Simulation summary

[GGA-PBEsol] SrGe2Sb2 (C2/m): shear modulus (Hill average) = 28.47 GPa, Young's modulus (Hill average) = 70.96 GPa, Poisson's ratio (Hill average) = 0.246, longitudinal speed of sound in a polycrystal = 3.837 km/s, transverse speed of sound in a polycrystal = 2.227 km/s, elastic Debye temperature = 243.6 K
[PET-OMat-S (machine-learned potential)] Ag3CuZn12 (P4/mmm): shear modulus (Hill average) = 12.61 GPa, Young's modulus (Hill average) = 35.93 GPa, elastic constant C11 = 86.11 GPa, elastic constant C12 = 77.57 GPa, elastic constant C13 = 74.54 GPa, elastic constant C33 = 90.61 GPa
[MACE-MPA-0 (machine-learned potential)] BeSb2 (C2/c): shear modulus (Hill average) = 22.77 GPa, Young's modulus (Hill average) = 60.27 GPa, Poisson's ratio (Hill average) = 0.324
[PET-OMAD-S (machine-learned potential)] ordered In0.4Al0.6P (R3m): shear modulus (Hill average) = 36.28 GPa, Young's modulus (Hill average) = 93.70 GPa, Poisson's ratio (Hill average) = 0.291, Vickers hardness (empirical estimate) = 5.479 GPa, longitudinal speed of sound in a polycrystal = 5.968 km/s, transverse speed of sound in a polycrystal = 3.239 km/s
[HSE] CrCsSe2 (R3m): shear modulus (Hill average) = 28.04 GPa, Young's modulus (Hill average) = 69.71 GPa, elastic constant C11 = 84.17 GPa, elastic constant C12 = 25.48 GPa, elastic constant C13 = 23.15 GPa, elastic constant C33 = 95.79 GPa
[PET-OMat-S (machine-learned potential)] CGa3NP2Si (Pm): shear modulus (Hill average) = 70.87 GPa, Young's modulus (Hill average) = 176.1 GPa, highest zone-centre vibration of the computed cell = 609.9 cm⁻¹, energy of mixing from Ga3SiCN3 and Ga3SiCP3 in the Pm structure = 80.65 meV/atom, Poisson's ratio (Hill average) = 0.242, Vickers hardness (empirical estimate) = 10.70 GPa
[GGA-PBEsol] As4Co3IrTi4 (P-43m): shear modulus (Hill average) = 86.34 GPa, Young's modulus (Hill average) = 223.4 GPa, highest zone-centre vibration of the computed cell = 332.2 cm⁻¹, energy of mixing from TiIrAs and TiCoAs in the F-43m structure = 21.89 meV/atom, Poisson's ratio (Hill average) = 0.294, longitudinal speed of sound in a polycrystal = 6.084 km/s
[GGA-PBEsol] ordered K2.5Li0.5Sb (R-3m): shear modulus (Hill average) = 5.53 GPa, Young's modulus (Hill average) = 14.68 GPa, elastic constant C11 = 28.80 GPa, elastic constant C12 = 12.42 GPa, elastic constant C13 = 2.98 GPa, elastic constant C33 = 32.37 GPa
[EAM (force field)] Al2CuNi (R3m) (remark: doubtful: it relaxed to a cell whose proportions differ from the given one's by over 8%): shear modulus (Hill average) = 29.88 GPa, Young's modulus (Hill average) = 79.81 GPa, elastic constant C11 = 120.4 GPa, elastic constant C12 = 57.88 GPa, elastic constant C13 = 56.13 GPa, elastic constant C33 = 150.1 GPa
[PET-MAD-S 1.6 (machine-learned potential)] SnTiV2 (P42/mmc) (remark: doubtful: the cell is unstable against strain in DFT): shear modulus (Hill average) = 38.27 GPa, Young's modulus (Hill average) = 105.1 GPa, elastic constant C11 = 228.9 GPa, elastic constant C12 = 89.91 GPa, elastic constant C13 = 111.3 GPa, elastic constant C33 = 171.8 GPa
[PET-OMAD-S (machine-learned potential)] SrMg2PtIn (I4mm): shear modulus (Hill average) = 17.51 GPa, Young's modulus (Hill average) = 46.80 GPa, elastic constant C11 = 58.65 GPa, elastic constant C12 = 36.68 GPa, elastic constant C13 = 43.54 GPa, elastic constant C33 = 67.32 GPa
[MACE-MPA-0 (machine-learned potential)] MnNi3SeTe3 (R3m): shear modulus (Hill average) = 19.37 GPa, Young's modulus (Hill average) = 50.06 GPa, highest zone-centre vibration of the computed cell = 271.4 cm⁻¹, energy of mixing from MnNi3Se4 and MnNi3Te4 in the P-43m structure = 2.004 meV/atom, Poisson's ratio (Hill average) = 0.292, longitudinal speed of sound in a polycrystal = 3.175 km/s